DFT results

formula; case; method; remark; energy of adsorption, negative when adsorption is favorable [eV]
CO adsorbed on an α-cristobalite SiO2(101) slab carrying 4.9 OCH3 per nm²; coverage 0.61 × 10¹⁴ cm⁻², molecular state; RPBE-D3//r²SCAN+rVV10; "not checked against measurements; at best metastable, as a reacted form is lower in r2SCAN+rVV10"; -0.10